Computed values

bare Mo(110), surface Mo atom (bonded to 10 Mo, and to Si of the adsorbate; level with the adsorbate-free surface's top heavy atom; one of 2 alike) beside intact adsorbed SiF2, coverage 0.89 per nm² by PBEsol ΔSCF on r²SCAN+rVV10 geometries (remark: its lab check passed, but had no case like this) => BE(Mo 3d5/2) relative to the Fermi edge with single-line experimental calibration 227.55 eV, Mo 3d5/2 BE shift from the substrate signal -0.35 eV
clean Ru(0001), Mo atom (bonded to 8 C, and to 4 Ru of the surface) of intact adsorbed Mo(C6H6)2, θ = 0.99 nm⁻² by r²SCAN ΔSCF on r²SCAN+rVV10 geometries (remark: its lab check passed, but had no case like this; partly dissociated, with a bond stretched by over 18%; its calibration, in a metal, may not carry over; at best metastable, as a reacted form is lower; less sure for a transition metal in a compound) => BE(Mo 3d5/2) relative to the Fermi edge with single-line experimental calibration 227.96 eV
Mo(110)/a-SiO₂/Mo(110) stack with 1.8 extra O atoms per nm², Mo atom (bonded to 1 O at 2.36 Å, 8 Mo at 2.52 to 3.05 Å and 1 La at 3.10 Å; bonded to the added La; in the electrode's outer plane) at La on Mo's site (1.6 Å into the amorphous SiO2 from the electrode's outer plane) in a stack by r²SCAN ΔSCF (remark: atoms' shifts narrowly missed their lab check; one small model of the interface; the stack has a lower, rebuilt form; includes a wider rearrangement of the stack; atoms move off their sites) => Mo 3d5/2 XPS peak position in binding energy (E_F = 0, calibrated to one measured peak) 227.57 eV, E_B(Mo 3d) − mean E_B(Mo 3d, defect-free electrode interior) -0.50 eV
symmetrically dimerized bare diamond(100)(2×1) surface, Mo atom (bonded to 2 O and 2 Cl, and to 2 C of the surface) of intact adsorbed MoO2Cl2, θ = 0.99 nm⁻² by r²SCAN ΔSCF on r²SCAN+rVV10 geometries (remark: its lab check passed, but had no case like this; partly dissociated, with a bond stretched by over 18%; its calibration, in a metal, may not carry over; less sure, as electrons probably drifted into a level that the hole pulls down; less sure for a transition metal in a compound) => Mo 3d5/2 core-level binding energy (CLBE, from the surface's pre-adsorption vacuum level, aligned to one measured peak) 236.28 eV